According to AM05, BaFe2Al9 [P6/mmm] has an average DOS within approximately ±0.4 eV of the Fermi level of 0.594 states/eV per atom. According to PET-OMat-S (machine-learned potential), the calcium copper phosphide CaCuP [P63/mmc] has a volume of 18.5 Å^3/atom. According to PBEsol, HfSiO4 [P2] has a mean interatomic distance between hafnium and its 4 nearest neighbouring atoms of 1.949 angstrom. According to HSEsol, β-copper monochloride (10-10) (13.2 Å thick layer) has an electron affinity (EA) of 4.05 eV. According to LDA, the (10-10) surface of In3Al3P3Sb2As [P31m] (12.6 Å film) (remark: doubtful: it includes the strain energy of another functional's geometry) has a surface formation energy of 0.43 J m-2. At the RPBE level, a film with its surfaces parallel to the (110) planes of hafnium nickel silicide HfNiSi (~10 Å thick, indexed on the ordered crystal's axes, outermost Hf replaced by Pd) shows a work function Φ of 4.46 eV. At the PBE level, ordered AlP0.6As0.4 (11-20) [R3m] (7.9 Å thick layer) shows a ⟨d_NN⟩ of 2.380 angstrom, a z_max − z_min of the slab's atomic positions of 6.636 angstrom and a shortest interatomic distance of 2.335 angstrom. At the MACE-MPA-0 (machine-learned potential) level, GaB3Sb2P2 [Cmm2] (remark: doubtful: it relaxed to a cell whose proportions differ from the given one's by over 8%) shows a shear modulus (VRH average) of 37.10 GPa, a Hill-averaged Young's modulus of 99.41 GPa, a highest Γ-point phonon frequency of the simulation cell of 469.5 1/cm, an E_mix (ref. GaB3P4 and GaB3Sb4, both P-43m) of 46.40 meV atom⁻¹, a polycrystalline Poisson's ratio ν (Hill average) of 0.340 and an empirical Vickers hardness estimate of 5.602 GPa. According to SCAN, iron tetraboride (FeB4) [Pnnm] has an average DOS within approximately ±0.2 eV of the Fermi level of 0.273 states/eV per atom. According to PET-OMat-S (machine-learned potential), ordered In0.5Al0.25Ga0.25P0.5As0.5 [C2] has a volume of 24.9 Å^3/atom. At the SevenNet-l3i5 (machine-learned potential) level, a neutral Si-on-Zr antisite defect (Si_Zr) (site 2 of 2) in ordered ZrGe0.5Si0.5O4 [I-4] (24-atom cell, μ_i = μ_i(pure element)) shows an energy of formation of 5.24 eV. At the r2SCAN level, Au3NbSe2S2 [Cmm2] shows a calculated bandgap of 0.67 eV.